First-principles data

With MS1, we obtain for Ba2 Bi2 Ca3 O2 [P-4m2] (remark: doubtful: the cell and its end members may not have kept one structure) a mixing enthalpy with respect to P4/mmm Ba5Bi2O2 and P4/mmm Ca5Bi2O2 of 50.93 meV atom⁻¹.